First-principles data

With r2SCAN+rVV10, we obtain for a neutral Cr vacancy in RbCrC2O6 (space group R-3) (40-atom cell) a total spin magnetic moment of the cell of 6 Bohr magnetons and a largest on-site spin moment of 2.113 Bohr magnetons.
With MACE-MPA-0 (machine-learned potential), we obtain for ordered Sn0.5Si0.5 (space group P6_3/mmc) an E_f of 0.13 eV atom⁻¹.
Calculations on a neutral Vac_Cl center in KVCl6 (space group F-43m) (supercell of 32 atoms) with PBEsol yield a computed widest DOS gap near the Fermi level E_F of 0.631 eV and a computed gap between the highest occupied and lowest unoccupied levels of 0.000 eV.
With SG4, we obtain for a Sc5HfN4(100) slab (space group C2/m) (d_slab = 13.4 Å) (remark: doubtful: it includes the strain energy of another functional's geometry) a surface energy γ of 1.25 J/m².
Calculations on ordered InSb0.5P0.5 (space group P-4m2) with LDA yield a compression modulus of 56 GPa.
With TM, we obtain for a Cu4Al(100) slab (space group P2_1/m) (d_slab = 8.4 Å) (remark: doubtful: it includes the strain energy of another functional's geometry) a surface energy γ of 2.11 J/m².
With DD-RSH-CAM, we obtain for a neutral Cl_Br center in Rb2MnCl5Br (space group I4mm) (supercell of 36 atoms) a computed gap between the highest occupied and lowest unoccupied levels of 2.155 eV, a total spin magnetic moment of the cell of 12 Bohr magnetons and a largest on-site spin moment of 3.912 Bohr magnetons.
Calculations on Cs2AlGaH4 (space group Pm) with MACE-MPA-0 (machine-learned potential) yield an average volume per atom of 23.8 Å³ per atom.
With PET-OMat-S (machine-learned potential), we obtain for CoMg4 (space group Pm-3m) a compression modulus of 43 GPa.
Calculations on CaLa2Au6 (space group P6/mmm) with MS-B86bl (remark: doubtful: it includes the strain energy of another functional's geometry) yield an E_f of -0.81 eV atom⁻¹.
With r2SCAN, we obtain for a neutral Co vacancy (next to 6 Co, 4 Cu and 2 Ni) in Co4NiCu3 (space group R-3m) (32-atom cell, from the pure elements) a formation energy E_f of 1.68 eV.
Calculations on a RaAg2SiSe4(001) slab (space group I222) (d_slab = 8.4 Å) with HSE06 yield a computed bandgap energy of 2.57 eV.
With r2SCAN, we obtain for a neutral Hf vacancy (next to 5 Ge, 6 Hf and 4 Ti) in Hf5Ti5Ge6 (space group Amm2) (32-atom cell) an average DOS within approximately ±0.4 eV of the Fermi level of 0.556 states/eV per atom.
Calculations on YMg7C8N16 (space group C2/m) (intermediate pair configuration) with r2SCAN yield a closest separation of the Y atom pair of 4.279 Å.
Calculations on MgIn2Ru3Co6C3 (space group C2/m) with PBEsol yield an E_f of -0.03 eV atom⁻¹.
With r2SCAN, we obtain for Mg2Ni3As (space group P63/mmc) an E_f of -0.39 eV atom⁻¹.
With r2SCAN, we obtain for a Zn_Mn center in MgMnAu2 (space group P4/mmm) (1/8 substitution) an average DOS within approximately ±0.4 eV of the Fermi level of 0.332 states/eV per atom, a spin polarisation near the Fermi level of -18.85 %, a total spin magnetic moment of the cell of 30.82 Bohr magnetons and a largest on-site spin moment of 4.311 Bohr magnetons.
With rVV10, we obtain for a Ru_Ta center in 2H-tantalum diselenide (1/8 substitution) a substitutional energy of 0.56 eV.
Calculations on a Ga_Sn center in a sheet of ZrSnSe4 (with 25% gallium) with HSE12s yield an average DOS within approximately ±0.4 eV of the Fermi level of 0.306 states/eV per atom.
With PET-MAD-S 1.6 (machine-learned potential), we obtain for Zr3Ga3Al (space group C2/m) a compression modulus of 111 GPa.
With r2SCAN, we obtain for AgSi2As3 (space group Cc) a unit-cell edge length a of 6.857 Å, a unit-cell parameter b of 12.05 Å, a c of 6.787 Å, a theoretical density of 4.839 g/cm^3, an average nearest-neighbor distance ⟨d_NN⟩ of 2.375 Å and a β (conventional cell) of 107.9 °.
Calculations on a neutral Zn vacancy (site 1 of 2) in CdZn3Se4 (space group Pmm2) (32-atom cell) with PBEsol (remark: doubtful: the moment doesn't fit the electron count, so bands are partly filled on this k-mesh) yield a total spin magnetic moment of the cell of 0.825 Bohr magnetons and a largest on-site spin moment of 0.104 Bohr magnetons.
With HSE06, we obtain for LaYO3 (lanthanum yttrium oxide) (space group Pmn2_1) an average volume per atom of 14.3 Å³ per atom.
With r2SCAN, we obtain for W substituting for Bi (site 2 of 2) in monoclinic BaBiO3 (space group C2/m) (1 in 6) (remark: doubtful: a missing or small moment may come from starting with too little spin, or none) a computed gap between the highest occupied and lowest unoccupied levels of 0.000 eV.
With r2SCAN, we obtain for a TiMo(100) slab (space group Pmmn) (d_slab = 4.4 Å) an average nearest-neighbor distance ⟨d_NN⟩ of 2.522 Å, an extent of the slab's atomic coordinates along the surface normal of 2.433 Å and a minimum interatomic distance of 2.415 Å.
Calculations on a neutral V_Hg center in AgHg2InS4 (space group I-42m) (32-atom supercell, elemental reference states) with PBEsol yield a formation energy E_f of 2.22 eV.
Calculations on a (100)-oriented film of SrPtAuSn2 (around 9 Å in thickness, indices relative to the ordered structure's axes, outermost Sn exchanged for Ge) with HSE06 yield a computed bandgap energy of 0.00 eV.
With PBEsol, we obtain for CaLa2Pt2PdSn3 (space group Amm2) an average DOS within approximately ±0.2 eV of the Fermi level of 0.390 states/eV per atom, a G_Hill of 44.75 GPa, a Young's modulus (Voigt–Reuss–Hill average) of 116.2 GPa, an isotropic Poisson ratio (VRH) of 0.298, a v_L (polycrystal) of 4.035 km/s and a speed of sound (shear waves, polycrystal) of 2.164 km/s.
Calculations on Fe2AlCd11 (space group Cm) with MACE-MPA-0 (machine-learned potential) yield an E_f of 0.14 eV atom⁻¹.
With PBEsol, we obtain for a RuPS(100) slab (space group P2_1/c) (d_slab = 10.7 Å) a surface energy γ of 1.40 J/m².
With optB88-vdW, we obtain for a Sb_Te center (site 3 of 4) in Nb2MoSe2Te4 (space group P3m1) (1/16 substitution) (remark: doubtful: it includes the strain energy of another functional's geometry) a substitutional energy of 1.03 eV.
Calculations on a Fe4CoAl2(0001) slab (space group R-3m) (d_slab = 5.8 Å) with r2SCAN (remark: doubtful: it includes the strain energy of another functional's geometry) yield a surface energy γ of 2.89 J/m².